Relaxed structures from a DFT study of Nb on Ta's site at the 1/2⟨111⟩ edge dislocation in Ta (Im-3m)

They can include metastable forms and reference structures, such as a clean host or a free molecule. Learned potentials proposed many of the starting structures, and made any amorphous part.

The defect in the dipole's cell (NbTa413), relaxed in PBEsol with the first 233 atoms held:
414
Lattice="32.7401 0 0 0.522 27.8847 -2.6796 0 0 8.0389" pbc="T T T"
Ta 11.855 17.828 -1.352
Ta 6.124 22.392 -1.351
Ta 9.01 22.459 -1.354
Ta 11.891 22.471 -1.352
Ta 3.021 26.77 -1.357
Ta 6.016 26.922 -1.368
Ta 8.977 27.024 -1.365
Ta 6.289 17.736 -1.341
Ta 9.064 17.816 -1.35
Ta 11.919 27.045 -1.347
Ta 14.866 26.98 -1.337
Ta 6.184 5.792 -0.051
Ta 9.29 5.956 -0.074
Ta 5.526 10.532 -0.064
Ta 8.22 10.731 -0.057
Ta 0.45 1.016 0.001
Ta 18.372 1.148 -0.014
Ta 3.452 1.175 -0.011
Ta 6.456 1.334 -0.024
Ta 15.372 1.312 -0.002
Ta 9.433 1.44 -0.022
Ta 12.394 1.43 0
Ta 24.4 5.441 -0.013
Ta 27.278 5.415 -0.011
Ta 30.16 5.448 -0.01
Ta 0.31 5.53 -0.017
Ta 21.514 5.519 -0.007
Ta 3.221 5.647 -0.031
Ta 18.609 5.633 0.006
Ta 15.654 5.775 0.022
Ta 32.836 10.195 -0.029
Ta 2.827 10.346 -0.049
Ta 16.301 10.52 0.037
Ta 13.612 10.721 0.035
Ta 10.917 10.816 -0.008
Ta 5.425 15.317 -0.012
Ta 8.166 15.443 -0.017
Ta 13.68 15.44 -0.005
Ta 10.923 15.487 -0.01
Ta 5.278 20.05 0.007
Ta 8.097 20.133 -0.005
Ta 13.757 20.134 -0.019
Ta 10.927 20.164 -0.012
Ta 5.075 24.625 -0.025
Ta 8.014 24.724 -0.022
Ta 13.852 24.733 -0.004
Ta 10.933 24.766 -0.014
Ta 12.561 5.95 0.053
Ta 7.46 8.271 1.176
Ta 10.058 8.4 1.231
Ta 26.304 3.124 1.326
Ta 29.222 3.143 1.336
Ta 23.382 3.18 1.318
Ta 32.152 3.226 1.341
Ta 20.44 3.291 1.316
Ta 2.375 3.358 1.334
Ta 17.459 3.445 1.331
Ta 5.379 3.523 1.317
Ta 14.437 3.62 1.349
Ta 8.407 3.675 1.308
Ta 11.422 3.705 1.332
Ta 26.337 7.727 1.329
Ta 29.168 7.74 1.324
Ta 23.509 7.775 1.338
Ta 31.992 7.807 1.313
Ta 2.052 7.918 1.29
Ta 4.8 8.064 1.252
Ta 4.556 12.866 1.307
Ta 7.261 13.045 1.297
Ta 10 13.134 1.318
Ta 7.211 17.77 1.335
Ta 9.994 17.827 1.328
Ta 12.784 17.816 1.326
Ta 4.193 22.325 1.336
Ta 7.087 22.419 1.327
Ta 9.971 22.469 1.326
Ta 12.85 22.462 1.329
Ta 4.022 26.824 1.318
Ta 15.854 26.941 1.343
Ta 7.006 26.964 1.311
Ta 9.959 27.041 1.319
Ta 12.899 27.032 1.338
Ta 20.7 7.869 1.353
Ta 17.931 8 1.388
Ta 15.235 8.176 1.435
Ta 15.479 12.982 1.357
Ta 12.756 13.113 1.352
Ta 4.455 17.65 1.35
Ta 12.629 8.385 1.503
Ta 4.202 5.692 2.644
Ta 7.202 5.856 2.614
Ta 10.363 5.958 2.646
Ta 1.011 10.242 2.645
Ta 3.728 10.404 2.624
Ta 6.424 10.602 2.617
Ta 9.121 10.777 2.63
Ta 1.449 1.067 2.677
Ta 4.454 1.229 2.664
Ta 16.371 1.258 2.674
Ta 7.45 1.376 2.654
Ta 13.385 1.398 2.68
Ta 10.42 1.453 2.664
Ta 25.359 5.426 2.667
Ta 28.238 5.42 2.67
Ta 22.477 5.488 2.669
Ta 31.122 5.47 2.668
Ta 1.277 5.566 2.659
Ta 19.581 5.592 2.681
Ta 16.645 5.724 2.694
Ta 13.601 5.907 2.734
Ta 17.199 10.456 2.713
Ta 14.51 10.66 2.716
Ta 11.815 10.803 2.696
Ta 3.613 15.205 2.676
Ta 6.336 15.366 2.664
Ta 14.595 15.405 2.675
Ta 9.084 15.467 2.664
Ta 11.843 15.481 2.672
Ta 6.216 20.083 2.682
Ta 9.04 20.15 2.671
Ta 11.871 20.161 2.666
Ta 3.096 24.533 2.661
Ta 6.058 24.664 2.655
Ta 8.988 24.746 2.66
Ta 14.828 24.707 2.678
Ta 11.906 24.763 2.67
Ta 8.321 8.349 3.827
Ta 5.696 8.124 3.917
Ta 27.276 3.122 4.009
Ta 21.424 3.248 3.995
Ta 24.357 3.154 4
Ta 30.196 3.165 4.017
Ta 0.395 3.265 4.02
Ta 3.371 3.411 4.008
Ta 18.457 3.39 4.005
Ta 6.389 3.582 3.99
Ta 15.448 3.561 4.022
Ta 9.412 3.696 3.997
Ta 12.428 3.689 4.02
Ta 27.281 7.724 4.008
Ta 0.189 7.84 3.988
Ta 21.633 7.833 4.026
Ta 24.45 7.754 4.015
Ta 30.111 7.757 4.001
Ta 2.975 7.963 3.957
Ta 10.906 8.393 4.021
Ta 2.755 12.745 3.994
Ta 5.456 12.93 3.983
Ta 8.17 13.087 3.979
Ta 10.92 13.139 4.009
Ta 13.668 13.081 4.038
Ta 5.37 17.695 4.024
Ta 8.136 17.797 4.011
Ta 10.925 17.831 4.008
Ta 13.711 17.797 4.004
Ta 5.159 22.36 4.012
Ta 8.049 22.442 4.005
Ta 13.809 22.446 4.009
Ta 10.931 22.473 4.006
Ta 2.019 26.716 4.007
Ta 5.021 26.875 3.994
Ta 16.845 26.896 4.022
Ta 7.993 26.998 3.992
Ta 10.939 27.048 4.005
Ta 13.882 27.01 4.021
Ta 18.849 7.953 4.055
Ta 16.126 8.109 4.093
Ta 13.497 8.335 4.184
Ta 17.372 1.202 5.349
Ta 5.456 1.284 5.339
Ta 8.444 1.413 5.335
Ta 26.318 5.417 5.347
Ta 29.198 5.43 5.35
Ta 23.439 5.462 5.347
Ta 32.085 5.498 5.346
Ta 2.246 5.605 5.333
Ta 5.189 5.74 5.317
Ta 8.249 5.922 5.276
Ta 1.921 10.292 5.318
Ta 4.627 10.466 5.299
Ta 7.32 10.672 5.3
Ta 10.018 10.806 5.327
Ta 7.25 15.409 5.342
Ta 10.004 15.482 5.346
Ta 12.814 20.15 5.343
Ta 9.983 20.16 5.349
Ta 4.088 24.581 5.337
Ta 7.038 24.697 5.336
Ta 9.961 24.76 5.342
Ta 32.195 0.968 5.363
Ta 2.45 1.121 5.352
Ta 11.407 1.449 5.353
Ta 14.378 1.357 5.36
Ta 20.549 5.554 5.356
Ta 17.63 5.677 5.368
Ta 14.644 5.837 5.394
Ta 11.507 5.959 5.377
Ta 18.097 10.394 5.388
Ta 15.404 10.589 5.397
Ta 12.712 10.77 5.39
Ta 4.518 15.263 5.351
Ta 12.762 15.465 5.354
Ta 4.345 20.013 5.374
Ta 7.156 20.11 5.358
Ta 12.879 24.753 5.352
Ta 9.189 8.391 6.52
Ta 3.892 8.011 6.624
Ta 6.586 8.191 6.572
Ta 25.331 3.135 6.682
Ta 28.249 3.129 6.692
Ta 22.405 3.211 6.675
Ta 31.172 3.193 6.699
Ta 1.382 3.31 6.697
Ta 19.451 3.338 6.679
Ta 4.373 3.466 6.682
Ta 16.456 3.501 6.696
Ta 7.401 3.637 6.664
Ta 10.419 3.708 6.684
Ta 13.432 3.663 6.708
Ta 25.393 7.737 6.691
Ta 28.225 7.728 6.686
Ta 22.569 7.802 6.701
Ta 31.052 7.78 6.677
Ta 1.123 7.877 6.66
Ta 19.771 7.909 6.722
Ta 3.656 12.804 6.67
Ta 6.357 12.991 6.659
Ta 14.575 13.037 6.719
Ta 9.083 13.117 6.666
Ta 11.839 13.132 6.7
Ta 17.023 8.051 6.76
Ta 14.357 8.252 6.83
Ta 11.758 8.401 6.805
Ta 25.496 17.117 -1.388
Ta 22.802 17.298 -1.398
Ta 20.112 17.493 -1.39
Ta 17.393 17.65 -1.372
Ta 14.637 17.769 -1.359
Ta 26.688 21.925 -1.387
Ta 23.56 22.054 -1.394
Ta 20.578 22.209 -1.371
Ta 17.66 22.331 -1.359
Ta 14.77 22.424 -1.351
Ta 26.803 26.438 -1.358
Ta 23.832 26.53 -1.364
Ta 20.837 26.683 -1.353
Ta 28.191 17.076 -1.333
Ta 30.888 17.218 -1.307
Ta 0.839 17.425 -1.304
Ta 3.546 17.599 -1.323
Ta 29.954 21.965 -1.286
Ta 33.018 22.151 -1.324
Ta 3.223 22.286 -1.339
Ta 29.766 26.474 -1.34
Ta 32.754 26.606 -1.344
Ta 17.84 26.845 -1.341
Ta 24.722 19.557 -0.174
Ta 22.09 19.778 -0.091
Ta 19.363 19.933 -0.055
Ta 27.272 0.84 -0.01
Ta 24.329 0.877 -0.025
Ta 30.217 0.891 0.003
Ta 21.365 0.99 -0.026
Ta 24.495 10.09 -0.008
Ta 27.282 10.056 -0.012
Ta 30.07 10.093 -0.016
Ta 21.73 10.191 0.004
Ta 18.999 10.338 0.022
Ta 27.286 14.749 -0.011
Ta 24.539 14.804 -0.04
Ta 30.037 14.801 0.016
Ta 21.827 14.967 -0.035
Ta 32.75 14.961 0.012
Ta 2.711 15.146 0.001
Ta 19.127 15.147 -0.025
Ta 16.418 15.313 -0.01
Ta 27.314 19.489 -0.049
Ta 2.492 19.928 0.037
Ta 16.576 20.052 -0.029
Ta 25.78 24.199 -0.025
Ta 28.796 24.191 -0.004
Ta 22.757 24.328 -0.024
Ta 31.819 24.307 0.003
Ta 2.098 24.479 -0.013
Ta 19.75 24.497 -0.008
Ta 16.785 24.637 0.001
Ta 32.511 19.768 0.076
Ta 29.89 19.541 0.166
Ta 26.363 12.406 1.324
Ta 29.122 12.421 1.332
Ta 23.611 12.482 1.322
Ta 31.87 12.524 1.33
Ta 20.884 12.627 1.331
Ta 1.853 12.686 1.319
Ta 18.179 12.798 1.346
Ta 26.393 17.087 1.303
Ta 23.696 17.223 1.281
Ta 21.01 17.433 1.285
Ta 18.304 17.601 1.302
Ta 15.558 17.735 1.317
Ta 27.842 21.927 1.339
Ta 24.594 21.996 1.261
Ta 21.561 22.161 1.304
Ta 18.628 22.292 1.316
Ta 15.731 22.397 1.327
Ta 27.79 26.434 1.331
Ta 24.825 26.49 1.315
Ta 30.76 26.512 1.341
Ta 21.837 26.629 1.323
Ta 1.017 26.661 1.332
Ta 18.838 26.792 1.335
Ta 29.084 17.11 1.363
Ta 31.781 17.291 1.378
Ta 1.737 17.488 1.371
Ta 31.006 22.034 1.377
Ta 1.266 22.198 1.35
Nb 25.584 19.5 2.498
Ta 25.45 14.773 2.646
Ta 22.728 14.904 2.642
Ta 22.999 19.715 2.567
Ta 20.286 19.886 2.609
Ta 17.511 20.016 2.644
Ta 23.77 24.271 2.65
Ta 28.252 0.847 2.676
Ta 22.357 0.946 2.652
Ta 25.311 0.855 2.658
Ta 31.204 0.925 2.684
Ta 19.371 1.094 2.661
Ta 25.422 10.071 2.669
Ta 28.213 10.061 2.667
Ta 30.996 10.12 2.66
Ta 22.649 10.151 2.679
Ta 19.905 10.285 2.695
Ta 28.207 14.751 2.677
Ta 30.945 14.845 2.697
Ta 0.91 15.025 2.687
Ta 20.028 15.089 2.651
Ta 17.323 15.26 2.666
Ta 0.663 19.828 2.741
Ta 3.414 19.973 2.705
Ta 14.7 20.111 2.658
Ta 26.785 24.181 2.662
Ta 29.801 24.213 2.686
Ta 20.749 24.442 2.666
Ta 32.83 24.367 2.677
Ta 17.77 24.594 2.68
Ta 28.129 19.482 2.754
Ta 30.735 19.622 2.818
Ta 25.64 21.939 3.942
Ta 24.526 12.447 4.002
Ta 27.283 12.4 4.006
Ta 30.04 12.446 4.012
Ta 21.789 12.574 4.006
Ta 32.781 12.575 4.007
Ta 19.079 12.741 4.021
Ta 16.38 12.921 4.033
Ta 27.292 17.061 4.006
Ta 24.595 17.163 3.968
Ta 29.988 17.159 4.049
Ta 21.911 17.369 3.961
Ta 2.64 17.546 4.043
Ta 19.211 17.55 3.974
Ta 16.478 17.695 3.992
Ta 22.556 22.113 3.975
Ta 32.023 22.098 4.043
Ta 2.248 22.244 4.026
Ta 19.601 22.251 3.991
Ta 16.695 22.365 4.004
Ta 28.776 26.447 4.017
Ta 25.817 26.457 3.996
Ta 22.838 26.576 3.998
Ta 31.754 26.555 4.019
Ta 19.837 26.737 4.011
Ta 32.68 17.359 4.057
Ta 28.91 21.929 4.06
Ta 26.447 19.477 5.229
Ta 23.852 19.636 5.223
Ta 26.292 0.843 5.343
Ta 23.345 0.907 5.332
Ta 20.369 1.04 5.337
Ta 26.351 10.059 5.348
Ta 29.142 10.073 5.346
Ta 31.918 10.155 5.336
Ta 26.366 14.752 5.337
Ta 23.631 14.851 5.319
Ta 20.928 15.029 5.327
Ta 18.227 15.204 5.34
Ta 21.189 19.836 5.276
Ta 18.439 19.976 5.314
Ta 15.639 20.084 5.334
Ta 24.778 24.223 5.327
Ta 27.789 24.177 5.348
Ta 21.752 24.386 5.34
Ta 29.234 0.865 5.36
Ta 23.57 10.117 5.355
Ta 20.815 10.236 5.369
Ta 29.125 14.77 5.367
Ta 31.85 14.899 5.375
Ta 1.81 15.087 5.363
Ta 15.508 15.362 5.353
Ta 1.574 19.88 5.408
Ta 30.806 24.25 5.368
Ta 1.096 24.424 5.352
Ta 18.758 24.547 5.356
Ta 15.805 24.674 5.359
Ta 29.018 19.496 5.505
Ta 31.621 19.699 5.458
Ta 25.444 12.421 6.682
Ta 28.203 12.405 6.689
Ta 22.697 12.525 6.683
Ta 30.957 12.481 6.692
Ta 0.948 12.628 6.683
Ta 19.98 12.683 6.696
Ta 17.279 12.858 6.709

The defect in the dipole's cell (NbTa413), relaxed in PBEsol with the first 235 atoms held:
414
Lattice="32.7401 0 0 0.522 27.8847 -2.6796 0 0 8.0389" pbc="T T T"
Ta 11.855 17.828 -1.352
Ta 14.636 17.769 -1.359
Ta 14.77 22.425 -1.352
Ta 9.01 22.459 -1.354
Ta 11.891 22.471 -1.352
Ta 6.016 26.922 -1.368
Ta 8.977 27.024 -1.365
Ta 6.289 17.736 -1.341
Ta 9.064 17.816 -1.35
Ta 11.919 27.045 -1.347
Ta 14.866 26.98 -1.337
Ta 6.184 5.792 -0.051
Ta 9.29 5.956 -0.074
Ta 5.526 10.532 -0.064
Ta 8.22 10.731 -0.057
Ta 18.372 1.148 -0.014
Ta 3.452 1.175 -0.011
Ta 6.456 1.334 -0.024
Ta 15.372 1.312 -0.002
Ta 9.433 1.44 -0.022
Ta 12.394 1.43 0
Ta 24.4 5.441 -0.013
Ta 27.278 5.415 -0.011
Ta 30.16 5.448 -0.01
Ta 0.31 5.53 -0.017
Ta 21.514 5.519 -0.007
Ta 3.221 5.647 -0.031
Ta 18.609 5.633 0.006
Ta 15.654 5.775 0.022
Ta 24.496 10.09 -0.008
Ta 27.282 10.057 -0.012
Ta 30.071 10.093 -0.016
Ta 21.73 10.191 0.004
Ta 32.836 10.195 -0.029
Ta 2.827 10.346 -0.049
Ta 18.999 10.337 0.022
Ta 16.301 10.52 0.037
Ta 13.612 10.721 0.035
Ta 10.917 10.816 -0.008
Ta 5.425 15.317 -0.012
Ta 16.416 15.313 -0.011
Ta 8.166 15.443 -0.017
Ta 13.68 15.44 -0.005
Ta 10.923 15.487 -0.01
Ta 8.097 20.133 -0.005
Ta 13.757 20.134 -0.019
Ta 16.574 20.053 -0.031
Ta 10.927 20.164 -0.012
Ta 16.786 24.638 0.001
Ta 8.014 24.724 -0.022
Ta 13.852 24.733 -0.004
Ta 10.933 24.766 -0.014
Ta 12.561 5.95 0.053
Ta 7.46 8.271 1.176
Ta 10.058 8.4 1.231
Ta 20.44 3.291 1.316
Ta 2.375 3.358 1.334
Ta 17.459 3.445 1.331
Ta 5.379 3.523 1.317
Ta 14.437 3.62 1.349
Ta 8.407 3.675 1.308
Ta 11.422 3.705 1.332
Ta 26.337 7.727 1.329
Ta 29.168 7.74 1.324
Ta 23.509 7.775 1.338
Ta 31.992 7.807 1.313
Ta 2.052 7.918 1.29
Ta 4.8 8.064 1.252
Ta 20.884 12.626 1.33
Ta 1.853 12.686 1.319
Ta 18.179 12.797 1.345
Ta 4.556 12.866 1.307
Ta 7.261 13.045 1.297
Ta 10 13.134 1.318
Ta 15.557 17.735 1.316
Ta 7.211 17.77 1.335
Ta 9.994 17.827 1.328
Ta 12.784 17.816 1.326
Ta 7.087 22.419 1.327
Ta 15.732 22.398 1.326
Ta 9.971 22.469 1.326
Ta 12.85 22.462 1.329
Ta 15.854 26.941 1.343
Ta 7.006 26.964 1.311
Ta 9.959 27.041 1.319
Ta 12.899 27.032 1.338
Ta 20.7 7.869 1.353
Ta 17.931 8 1.388
Ta 15.235 8.176 1.435
Ta 15.479 12.982 1.357
Ta 12.756 13.113 1.352
Ta 12.629 8.385 1.503
Ta 4.202 5.692 2.644
Ta 7.202 5.856 2.614
Ta 10.363 5.958 2.646
Ta 1.011 10.242 2.645
Ta 3.728 10.404 2.624
Ta 6.424 10.602 2.617
Ta 9.121 10.777 2.63
Ta 4.454 1.229 2.664
Ta 16.371 1.258 2.674
Ta 7.45 1.376 2.654
Ta 13.385 1.398 2.68
Ta 10.42 1.453 2.664
Ta 25.359 5.426 2.667
Ta 28.238 5.42 2.67
Ta 22.477 5.488 2.669
Ta 31.122 5.47 2.668
Ta 1.277 5.566 2.659
Ta 19.581 5.592 2.681
Ta 16.645 5.724 2.694
Ta 13.601 5.907 2.734
Ta 25.423 10.071 2.669
Ta 28.213 10.061 2.667
Ta 30.996 10.12 2.661
Ta 22.649 10.151 2.679
Ta 19.905 10.285 2.695
Ta 17.199 10.456 2.713
Ta 14.51 10.66 2.716
Ta 11.815 10.803 2.696
Ta 17.322 15.259 2.665
Ta 6.336 15.366 2.664
Ta 14.595 15.405 2.675
Ta 9.084 15.467 2.664
Ta 11.843 15.481 2.672
Ta 9.04 20.15 2.671
Ta 14.699 20.112 2.657
Ta 11.871 20.161 2.666
Ta 8.988 24.746 2.66
Ta 14.828 24.707 2.678
Ta 11.906 24.763 2.67
Ta 8.321 8.349 3.827
Ta 5.696 8.124 3.917
Ta 3.371 3.411 4.008
Ta 18.457 3.39 4.005
Ta 6.389 3.582 3.99
Ta 15.448 3.561 4.022
Ta 9.412 3.696 3.997
Ta 12.428 3.689 4.02
Ta 27.281 7.724 4.008
Ta 0.189 7.84 3.988
Ta 21.633 7.833 4.026
Ta 24.45 7.754 4.015
Ta 30.111 7.757 4.001
Ta 2.975 7.963 3.957
Ta 10.906 8.393 4.021
Ta 2.755 12.745 3.994
Ta 19.079 12.739 4.021
Ta 5.456 12.93 3.983
Ta 16.379 12.921 4.033
Ta 8.17 13.087 3.979
Ta 10.92 13.139 4.009
Ta 13.668 13.081 4.038
Ta 16.476 17.695 3.991
Ta 8.136 17.797 4.011
Ta 10.925 17.831 4.008
Ta 13.711 17.797 4.004
Ta 8.049 22.442 4.005
Ta 13.809 22.446 4.009
Ta 10.931 22.473 4.006
Ta 16.845 26.896 4.022
Ta 7.993 26.998 3.992
Ta 10.939 27.048 4.005
Ta 13.882 27.01 4.021
Ta 18.849 7.953 4.055
Ta 16.126 8.109 4.093
Ta 13.497 8.335 4.184
Ta 17.372 1.202 5.349
Ta 5.456 1.284 5.339
Ta 8.444 1.413 5.335
Ta 26.318 5.417 5.347
Ta 29.198 5.43 5.35
Ta 23.439 5.462 5.347
Ta 32.085 5.498 5.346
Ta 2.246 5.605 5.333
Ta 5.189 5.74 5.317
Ta 8.249 5.922 5.276
Ta 26.352 10.06 5.348
Ta 29.143 10.073 5.346
Ta 31.918 10.155 5.336
Ta 1.921 10.292 5.318
Ta 4.627 10.466 5.299
Ta 7.32 10.672 5.3
Ta 10.018 10.806 5.327
Ta 18.225 15.203 5.339
Ta 7.25 15.409 5.342
Ta 10.004 15.482 5.346
Ta 12.814 20.15 5.343
Ta 15.638 20.085 5.333
Ta 9.983 20.16 5.349
Ta 7.038 24.697 5.336
Ta 9.961 24.76 5.342
Ta 11.407 1.449 5.353
Ta 14.378 1.357 5.36
Ta 20.549 5.554 5.356
Ta 17.63 5.677 5.368
Ta 14.644 5.837 5.394
Ta 11.507 5.959 5.377
Ta 23.571 10.117 5.355
Ta 20.815 10.236 5.369
Ta 18.097 10.394 5.388
Ta 15.404 10.589 5.397
Ta 12.712 10.77 5.39
Ta 4.518 15.263 5.351
Ta 15.508 15.362 5.352
Ta 12.762 15.465 5.354
Ta 7.156 20.11 5.358
Ta 15.805 24.675 5.359
Ta 12.879 24.753 5.352
Ta 9.189 8.391 6.52
Ta 3.892 8.011 6.624
Ta 6.586 8.191 6.572
Ta 1.382 3.31 6.697
Ta 19.451 3.338 6.679
Ta 4.373 3.466 6.682
Ta 16.456 3.501 6.696
Ta 7.401 3.637 6.664
Ta 10.419 3.708 6.684
Ta 13.432 3.663 6.708
Ta 25.393 7.737 6.691
Ta 28.225 7.728 6.686
Ta 22.569 7.802 6.701
Ta 31.052 7.78 6.677
Ta 1.123 7.877 6.66
Ta 19.771 7.909 6.722
Ta 19.98 12.682 6.695
Ta 3.656 12.804 6.67
Ta 17.279 12.858 6.708
Ta 6.357 12.991 6.659
Ta 14.575 13.037 6.719
Ta 9.083 13.117 6.666
Ta 11.839 13.132 6.7
Ta 17.023 8.051 6.76
Ta 14.357 8.252 6.83
Ta 11.758 8.401 6.805
Ta 25.494 17.117 -1.392
Ta 22.801 17.295 -1.4
Ta 20.108 17.49 -1.392
Ta 17.39 17.649 -1.373
Ta 26.709 21.931 -1.375
Ta 23.565 22.048 -1.395
Ta 20.578 22.208 -1.371
Ta 17.66 22.332 -1.36
Ta 6.124 22.391 -1.35
Ta 26.804 26.437 -1.357
Ta 23.833 26.529 -1.363
Ta 20.838 26.683 -1.353
Ta 3.022 26.77 -1.357
Ta 28.187 17.085 -1.331
Ta 30.886 17.22 -1.305
Ta 0.838 17.425 -1.304
Ta 3.546 17.599 -1.323
Ta 29.978 21.97 -1.296
Ta 33.026 22.151 -1.324
Ta 3.225 22.285 -1.339
Ta 29.764 26.472 -1.336
Ta 32.755 26.607 -1.344
Ta 17.841 26.846 -1.341
Ta 24.711 19.554 -0.184
Ta 22.079 19.774 -0.095
Ta 19.358 19.932 -0.058
Ta 27.271 0.838 -0.009
Ta 24.329 0.876 -0.027
Ta 30.217 0.891 0.004
Ta 0.449 1.016 0.001
Ta 21.366 0.99 -0.026
Ta 27.287 14.749 -0.013
Ta 24.539 14.805 -0.041
Ta 30.036 14.803 0.016
Ta 21.827 14.964 -0.037
Ta 32.749 14.962 0.012
Ta 2.71 15.146 0.001
Ta 19.126 15.145 -0.025
Ta 27.3 19.486 -0.021
Ta 2.493 19.927 0.036
Ta 5.279 20.05 0.007
Ta 25.773 24.202 -0.026
Ta 28.799 24.18 0.003
Ta 22.759 24.324 -0.025
Ta 31.826 24.309 0.004
Ta 2.102 24.481 -0.013
Ta 19.753 24.496 -0.008
Ta 5.076 24.625 -0.024
Ta 32.512 19.768 0.075
Ta 29.887 19.544 0.161
Ta 26.304 3.124 1.326
Ta 29.221 3.143 1.336
Ta 23.383 3.18 1.317
Ta 32.152 3.226 1.34
Ta 26.364 12.407 1.324
Ta 29.122 12.422 1.331
Ta 23.611 12.481 1.321
Ta 31.87 12.525 1.331
Ta 26.391 17.084 1.302
Ta 23.696 17.226 1.281
Ta 21.007 17.428 1.283
Ta 4.455 17.649 1.35
Ta 18.301 17.6 1.301
Ta 24.601 21.982 1.268
Ta 21.563 22.161 1.303
Ta 4.193 22.324 1.336
Ta 18.628 22.293 1.316
Ta 27.791 26.427 1.332
Ta 24.826 26.488 1.317
Ta 30.761 26.514 1.34
Ta 21.839 26.628 1.322
Ta 1.018 26.663 1.331
Ta 4.022 26.824 1.319
Ta 18.839 26.792 1.335
Ta 29.084 17.114 1.364
Ta 31.781 17.29 1.378
Ta 1.737 17.487 1.371
Nb 27.852 21.923 1.354
Ta 31.018 22.039 1.377
Ta 1.27 22.198 1.351
Ta 25.573 19.503 2.5
Ta 25.451 14.774 2.645
Ta 22.728 14.903 2.639
Ta 22.968 19.709 2.564
Ta 20.274 19.884 2.609
Ta 17.507 20.016 2.643
Ta 23.771 24.266 2.649
Ta 28.25 0.845 2.677
Ta 22.357 0.945 2.652
Ta 25.311 0.854 2.657
Ta 31.203 0.926 2.684
Ta 1.449 1.067 2.676
Ta 19.371 1.094 2.661
Ta 28.207 14.755 2.678
Ta 30.944 14.846 2.697
Ta 0.909 15.025 2.688
Ta 20.027 15.087 2.65
Ta 3.613 15.205 2.676
Ta 0.667 19.827 2.741
Ta 3.415 19.972 2.704
Ta 6.216 20.082 2.682
Ta 26.79 24.17 2.662
Ta 29.817 24.222 2.692
Ta 20.751 24.441 2.666
Ta 32.838 24.37 2.678
Ta 3.097 24.533 2.662
Ta 17.77 24.595 2.68
Ta 6.059 24.664 2.655
Ta 28.145 19.483 2.768
Ta 30.743 19.626 2.814
Ta 27.276 3.121 4.009
Ta 21.424 3.248 3.995
Ta 24.358 3.153 3.999
Ta 30.195 3.165 4.017
Ta 0.395 3.265 4.02
Ta 24.527 12.447 4
Ta 27.283 12.402 4.006
Ta 30.04 12.447 4.012
Ta 21.79 12.573 4.006
Ta 32.78 12.575 4.007
Ta 27.289 17.074 4.005
Ta 24.593 17.165 3.963
Ta 21.904 17.364 3.96
Ta 2.639 17.545 4.043
Ta 19.207 17.547 3.974
Ta 5.37 17.695 4.024
Ta 25.638 21.936 3.961
Ta 22.552 22.11 3.977
Ta 32.03 22.1 4.043
Ta 2.251 22.243 4.026
Ta 19.6 22.252 3.991
Ta 5.16 22.36 4.012
Ta 16.695 22.367 4.003
Ta 28.777 26.448 4.02
Ta 25.819 26.452 3.995
Ta 22.84 26.574 3.998
Ta 31.755 26.557 4.02
Ta 2.019 26.717 4.007
Ta 19.838 26.737 4.01
Ta 5.021 26.875 3.994
Ta 29.986 17.161 4.051
Ta 32.679 17.36 4.058
Ta 28.928 21.937 4.065
Ta 26.444 19.488 5.238
Ta 23.845 19.631 5.208
Ta 26.292 0.84 5.343
Ta 23.345 0.906 5.332
Ta 20.37 1.04 5.337
Ta 23.631 14.849 5.317
Ta 26.367 14.756 5.335
Ta 20.926 15.026 5.326
Ta 21.181 19.833 5.277
Ta 18.435 19.976 5.313
Ta 24.776 24.224 5.328
Ta 21.753 24.385 5.34
Ta 4.089 24.581 5.338
Ta 29.233 0.865 5.361
Ta 32.195 0.969 5.363
Ta 2.45 1.122 5.352
Ta 29.123 14.773 5.368
Ta 31.848 14.9 5.375
Ta 1.809 15.087 5.364
Ta 1.575 19.879 5.408
Ta 4.345 20.013 5.374
Ta 27.793 24.175 5.351
Ta 30.814 24.255 5.37
Ta 1.101 24.426 5.352
Ta 18.759 24.547 5.356
Ta 29.014 19.503 5.512
Ta 31.621 19.7 5.458
Ta 25.331 3.134 6.682
Ta 28.248 3.128 6.692
Ta 22.405 3.211 6.675
Ta 31.172 3.193 6.699
Ta 25.444 12.422 6.681
Ta 28.203 12.407 6.688
Ta 22.699 12.524 6.682
Ta 30.956 12.482 6.692
Ta 0.948 12.629 6.683
